formula	system	theory	remark	shortest Mo-Si distance [Å]	Bader charge of the Mo solute [e]	expansion normal to the boundary, relative to the clean one [Å]
Mo substituting for Ti at the (011) twin boundary in C54 TiSi2	3.53 solute atoms per nm², with a the shortest axis and c the longest	r2SCAN	the solute's site lies off the boundary plane	2.49	0.20	-0.02